α-cristobalite SiO2(101) with 4.9 single silanols per nm², etch step (*CH2)2(*O)SiF + HF(g) + H2O(g) → (*CH2)2SiF2 + *OH + H2O(g) (HF breaking the Si-O back bond, with H2O as the proton's relay; CH2 in place of two of the site's O neighbours), 1.63 nm² cell; r²SCAN+rVV10 (remark: this method missed its lab check on barriers; a higher saddle may lie on the way; a lower path may exist; the saddle covers only a later part of the step; the saddle covers only part of the step); reverse activation energy relative to the adsorbed products: 1.60 eV
monoclinic HfO<sub>2</sub> (P2<sub>1</sub>/c), C–Si defect pair (C<sub>O</sub>–Si<sub>Hf</sub>), O site in a shell of 4 Hf, mean radius 2.20 Å, charge states +2 and +1 with net moments of 0 μB and 1 μB respectively, the +2 state being metastable; HISS + one-dimensional multiphonon theory with HSE06 coupling (remark: it has rearranged away from the named sites; one charge is never the lowest (negative U); other routes probably dominate; depends on where the coupling is taken; such values missed their lab check badly, and real capture can be far faster); electron-capture cross section of the +2 charge state at 300 K, direct multiphonon process: 1.1e-24 cm²
perovskite BaZrO3 with 2 Sn for Zr in 8 formula units, one quasi-random cell, stress-free, space group P4/mmm, pseudocubic axes a ≤ b ≤ c, single domain at 0 K and fixed strain; r²SCAN+rVV10 with PBEsol's Born charges and ε∞ (remark: not checked against measurements; its symmetry isn't settled); ΔD/(ε<sub>0</sub> ΔE) along c between E = ±1 MV/cm: 38.3; field-induced polarization at 1 MV/cm along the c axis: 3.31 μC/cm²; volumetric capacitive energy density at 1 MV cm⁻¹ along c: 1.66 J/cm³
non-crystalline Ga<sub>2</sub>O<sub>3</sub>, Ga atom (with a share of the trapped electrons; neighbours O at 1.86, 1.87, 2.03 and 2.28 Å; nearest metal Ga at 2.40 Å; 3.0 Å from the defect) at interstitial H (charge -1; as a hydroxyl; nearest metals Ga at 2.3 Å, Ga at 2.3 Å, Ga at 2.4 Å, Ga at 2.5 Å and Ga at 2.9 Å); HSE06 on r²SCAN geometries (remark: such values missed their lab check; a learned potential made the glass; metals trap two of the electrons; includes a lasting rearrangement of the glass; the sign means little, as η is near 1); gallium-71 quadrupolar coupling C_Q: 29.2 MHz; quadrupolar asymmetry: 0.89
Σ17 (410)[001] symmetric tilt grain boundary in fcc Cu, loaded normal to the GB at 0 K, lateral dimensions fixed, 54-site bicrystal, minimum width 3.6 Å, GB spacing 12 Å, 450 eV cutoff, strain relative to the clean bicrystal length, tension positive; RPBE (remark: not fully relaxed); normal stress at 15% strain: 7.4 GPa
w-InN, W substituting for In, +3 charge state, 1 × 10²⁰ defects per cm³, excluding scattering by free carriers, isotropic average; r²SCAN + T-matrix and Boltzmann transport (remark: this method missed its lab check on dopants that give free carriers; the defect's scattering is probably a little low); κ<sub>L</sub> (300 K, defect IFC perturbation only): 53.8 W m-1 K-1
Ge(001)-2x1:H, reaction H(g) + H* → H2(g) (abstraction by a radical) at a surface Sn atom next to Ge, 2.56 nm² simulation cell; RPBE//r²SCAN+rVV10 (remark: not checked against measurements); energy of reaction between isolated reactants and isolated products: -1.96 eV; energy of the adsorbed products relative to the separated reactants, before desorption: -1.96 eV; energy required to desorb the gaseous product: 0.00 eV
α-Al<sub>2</sub>O<sub>3</sub>, C–C defect pair (C<sub>Al</sub>–C<sub>O</sub>), charge state 0, C1 symmetry; PBEsol at r²SCAN's lattice; carbon–carbon bond distance in the defect centre: 1.352 angstrom
A-La<sub>2</sub>O<sub>3</sub>, vanadium substituting for La, charge +2, atom: O with 1 V at 1.74 Å and 3 La at 2.48 Å, 1.7 Å from the defect; r²SCAN ΔSCF (remark: such values missed their lab check); O 1s BE shift referenced to the same crystallographic site in the pristine host: 2.17 eV; O 1s XPS chemical shift vs. the mean of all oxygen sites in the defect-free crystal: 2.30 eV; initial-state component of the oxygen 1s XPS chemical shift, referenced to the same crystallographic site in the defect-free host: 2.17 eV; final-state contribution to the O 1s core-level shift relative to the same site in the perfect crystal: 0.00 eV
HCN* → CN* + H* on the Al-terminated NiAl(100) surface; rev-vdW-DF2 (remark: this method missed its lab check); energy barrier for the surface reaction from the adsorbed initial state: 1.22 eV; energy of the activated complex relative to the reactant in the gas phase: -1.23 eV
the gas-phase oxidative addition Ir(C2H4)(acac) + CH3CH2I → Ir(C2H4)(C2H5)(acac)I, acac: acetylacetonate; r²SCAN-D4//ωB97X-D3(BJ) (remark: the same calculation in ωB97M-V missed its lab check on transition metals' reaction enthalpies); enthalpy change of the reaction at 298 K: -235.6 kJ/mol
cluster of 3 cobalt atoms on a bare (10-10)-oriented wurtzite ZnO substrate, before reaction with the surface; r²SCAN+rVV10 (remark: this method missed its lab check; rests on an intact structure that is metastable against reacting with the surface); heaped or upright minus flat-lying energy difference: 0.95 eV